formula & symmetry & system & theory & remark & log10 of the vacancies per host atom needed to trap half of the B (100 °C) & log10 of the vacancies per host atom needed to trap half of the B (400 °C) & log10 of the vacancies per host atom needed to trap half of the B (800 °C) \\
\hline
cubic W & Pm$\bar{3}$n & one boron atom captured by a single vacancy, energetically most favorable W site & RPBE on rescaled r²SCAN geometries & not checked against measurements & -40.7 & -22.6 & -14.3 \\